Compound	Symmetry	Case	Functional	Remark	Result
BaSrSiO4	P21/m	-	r2SCAN+rVV10	-	calculated band gap Eg 5.53 eV
CdZnSeS	R3m	-	r2SCAN+rVV10	-	net magnetic moment μ 0.00 μB per atom
Ba2SeO5	Pnma	-	diffusion Monte Carlo on cohesion (with LDA's fixed nodes)	-	atomisation energy per atom calculated with diffusion QMC 4.55 eV atom⁻¹
neodymium carbodiimide	R-3c	-	HSE06	4f levels left out	calculated Eg (direct) 4.98 eV
yttrium indium oxide	P63cm	-	r2SCAN	-	density ρ 5.96 g/cm^3; energy relative to competing phases 4 meV atom⁻¹; cohesive energy 5.85 eV atom⁻¹
V2Mn4Al3	P-3m1	(11-20) surface	r2SCAN	-	work function φ 4.47 eV
SrFe2(P2O7)2	P-1	-	r2SCAN+U	-	ΔEf -2.49 eV atom⁻¹
NaSrAs	P-62m	-	HSE06	-	calculated band gap Eg 1.55 eV
chalcopyrite zinc silicon arsenide	I-42d	(110) surface plane	r2SCAN+rVV10	-	E_vac − E_VBM 5.38 eV
SrV4O9	P4/n	-	r2SCAN	-	shear modulus μ 39 GPa; elastic modulus (E) 95 GPa
Co3Ga3Ge	R-3m	-	r2SCAN	-	shear modulus μ 76 GPa; elastic modulus (E) 198 GPa
Al3O3N	R-3m	-	diffusion Monte Carlo on cohesion (with LDA's fixed nodes, against r2SCAN)	-	diffusion Monte Carlo correction to the cohesive energy -0.01 eV atom⁻¹